First-principles data

Compound & Space group & Method & Calculated energy gap [eV] \\
\hline
ordered ZnS$_{0.5}$Se$_{0.5}$ & P3m1 & GW (G₀W₀@PBE) & 2.83 \\